| crystal | case | theory | remark | lower end of the band's harmonic frequency range [cm-1] | harmonic wavenumber of the highest mode in the band [cm-1] |
|---|---|---|---|---|---|
| α-cristobalite SiO2(101) slab bearing 4.9 single silanols (≡Si-OH) per square nanometer of surface | band of the O-H stretch of weakly hydrogen-bonded OH bonded to Si (the higher in wavenumber of 2 such; 2 modes per cell) at the reacting site before the step O-SiMe3* + WF6 → O-WF5* + SiMe3F (earlier: SiMe3(NMe2) binds at O-H and loses NMe2 as HNMe2), 1.6 nm² cell | r2SCAN+rVV10 | such values missed their lab check in r2SCAN+rVV10 | 3743 | 3760 |